Calculated properties

orthorhombic KMn2AsS (Cmcm) by DFT-r2SCAN → net spin moment 0.00 μ_B/atom
hexagonal Y3Mg3FeSb2 (P-62m) by DFT-PBE → net spin moment 0.00 μ_B/atom
triclinic S4O7F8 (P1) by r2SCAN+D4 → net spin moment 0.00 μ_B/atom
CaLaF5 (I41md) by DFT-r2SCAN → net spin moment 0.00 μ_B/atom
tetragonal Mg2Ni3GaH2 (P4/mmm) by DFT-r2SCAN → net spin moment 0.00 μ_B/atom
GdZnBr5 (I-4) by DFT-r2SCAN → net spin moment 0.00 μ_B/atom
monoclinic SrRh2As2 (P21/c) by DFT-r2SCAN → net spin moment 0.00 μ_B/atom
tetragonal KPtIn4 (P4/mmm) by DFT-r2SCAN → net spin moment 0.00 μ_B/atom
rhombohedral TiNbO2 (R-3m) by DFT-PBE → net spin moment 0.00 μ_B/atom
tetragonal Ce3PaSc2 (I41/amd) by DFT-r2SCAN → net spin moment 0.00 μ_B/atom
monoclinic LaCuSe2 (P21/c) by HSEsol → net spin moment 0.00 μ_B/atom
monoclinic Ag2Fe4S7 (C2) by DFT-r2SCAN → net spin moment 0.00 μ_B/atom
K5Mo11O31 (P1) by r2SCAN+U (remark: the magnetic order is undecided) → net spin moment 0.10 μ_B/atom
orthorhombic Rb2AlS2I (Cmmm) by HSEsol → net spin moment 0.00 μ_B/atom
triclinic ordered Rb0.5Na0.5PO3 (P1) by DFT-r2SCAN → net spin moment 0.00 μ_B/atom
orthorhombic Ba3Sr2As4 (Cmc21) by DFT-r2SCAN → net spin moment 0.00 μ_B/atom
rhombohedral GdAl3 (R-3m) by DFT-r2SCAN → net spin moment 0.00 μ_B/atom
hexagonal Ti3Sb (P63/mmc) by DFT-r2SCAN → net spin moment 0.00 μ_B/atom
orthorhombic VO (Cmcm) by DFT-r2SCAN → net spin moment 0.00 μ_B/atom
orthorhombic Er2AlSi2 (Immm) by DFT-r2SCAN (remark: 4f moments left out) → net spin moment 0.00 μ_B/atom
orthorhombic Ca2AuBi (Amm2) by r2SCAN+rVV10 → net spin moment 0.00 μ_B/atom
orthorhombic LuSbO4 (Cmc21) by DFT-r2SCAN → net spin moment 0.00 μ_B/atom
trigonal La6Ru3I2 (P-3m1) by DFT-PBEsol → net spin moment 0.00 μ_B/atom
orthorhombic BaFeO2F (Pma2) by DFT-r2SCAN → net spin moment 0.00 μ_B/atom
rhombohedral GaMoO3 (R-3) by DFT-HSE06 → net spin moment 0.00 μ_B/atom
tetragonal Ca4Fe2Al2O11 (I4/m) by DFT-r2SCAN → net spin moment 0.00 μ_B/atom
monoclinic K2Cu2Cd(CN)6 (C2/m) by DFT-r2SCAN → net spin moment 0.00 μ_B/atom
cubic SrVF6 (Fm-3m) by r2SCAN+U (remark: the magnetic order is undecided) → net spin moment 0.12 μ_B/atom
orthorhombic Na2PbS2 (Pbcn) by DFT-r2SCAN → net spin moment 0.00 μ_B/atom
Sr2Hf2Ta2O11 (P-1) by DFT-HSE06 → net spin moment 0.00 μ_B/atom
HgAuF4 (P-1) by DFT-r2SCAN → net spin moment 0.00 μ_B/atom
monoclinic MnFe4F15 (C2) by r2SCAN+U → net spin moment 0.00 μ_B/atom